DFT-r2SCAN gives a Zn atom (bonded to 4 O; 2.40 Å from the defect) at interstitial H (charge -1; as a hydroxyl; nearest metals Zn at 2.4 Å, Zn at 2.4 Å, Zn at 2.5 Å, Zn at 2.6 Å and Zn at 2.6 Å) in a-InZnO (In:Zn = 1:5) (remark: such values missed their lab check; a learned potential made the glass; it may ionize in a larger cell; metals trap two of the electrons, and in HSE06 such forms are almost never as stable as charge +1; includes a lasting rearrangement of the glass) a QCC C_Q for Zn-67 of 13.2 MHz and an asymmetry parameter η of the electric field gradient tensor of 0.57.